First-principles data

At the r2SCAN+U level, SnV<sub>3</sub>O<sub>8</sub> [P1, #1] shows a √⟨u_a²⟩ of O at 298 K of 0.072 Å, a r.m.s. amplitude of vibration of oxygen parallel to the b axis at 298 K of 0.068 Å and an rms displacement of O along c at 298 K of 0.071 Å.